{"formula": "2H-niobium(IV) selenide", "sg": "P6_3/mmc", "case": "As_Se, 1 in 16", "xc": "LDA", "remark": "doubtful: the cells may differ in a second way, such as a distortion that only some of them made, so their differences needn't come from the stated change", "D(E) averaged from about 0.4 eV below to about 0.4 eV above EF [states/eV per atom]": 0.728}
{"formula": "CaRuO3", "sg": "P6322", "case": "In substituting for Ca, 1 in 6", "xc": "MS-PBEl", "D(E) averaged from about 0.4 eV below to about 0.4 eV above EF [states/eV per atom]": 0.525}